Formula & Space group & Case & Theory & Remark & Surface energy [J/m²] \\
\hline
Sc4GaN5 & Immm & (010) surface, 6.7 Å film & DFT-PBEsol & - & 1.21 \\
NiMn3(100) surface & I4/mmm & 8.7 Å slab & PET-OMat-S (machine-learned potential) & - & 2.40 \\
Cu5Ni4Co(110) surface & C2/m & 10.1 Å slab & HISS & doubtful: it includes the strain energy of another functional's geometry & 0.82 \\
anti-CdCl2-type Cs2O(11-20) surface & - & 10.3 Å slab & SevenNet-l3i5 (machine-learned potential) & - & 0.24 \\
GaRhV2(100) surface & I4/mmm & 10.3 Å slab & DFT (r2SCAN) & - & 2.38 \\
Zn5MgSe4Te2(10-10) surface & P31m & 12.4 Å slab & HISS & doubtful: it includes the strain energy of another functional's geometry & 0.29 \\
BaSr2CrF8 & P-1 & (110) surface, 10.6 Å film & DFT-PBEsol & - & 0.31 \\
NiCo(11-20) surface & P-6m2 & 4.9 Å slab & DFT-PBEsol & - & 2.91 \\
PbMgSSe(11-20) surface & P-6m2 & 8.0 Å slab & DFT-PBEsol & - & 0.34 \\
In2Au4Sb(10-11) surface & R-3m & 15.6 Å slab & DFT (r2SCAN) & - & 0.47 \\
Sr6SeTe5(010) surface & C2/m & 13.9 Å slab & MACE-MPA-0 (machine-learned potential) & - & 0.57 \\
Hf3N4(10-11) surface & R-3m & 14.6 Å slab & DFT-PBEsol & - & 1.18 \\